Task: estimate the r²SCAN+SOC result for In2O(AsO4) [P-1, No. 2].
Answer: r2SCAN band gap with spin-orbit coupling 2.29 eV

Q: What does r²SCAN+SOC give for NaNpO4 [Cmmm, No. 65]?
A: The r2SCAN band gap with spin-orbit coupling is 0.94 eV.

Q: What does r²SCAN+SOC give for CaBiO2(NO3) [Imm2, No. 44]?
A: The r2SCAN band gap with spin-orbit coupling is 2.64 eV.

Task: estimate the r²SCAN+SOC result for HgCdSe2 [Cm].
Answer: r2SCAN band gap with spin-orbit coupling 0.12 eV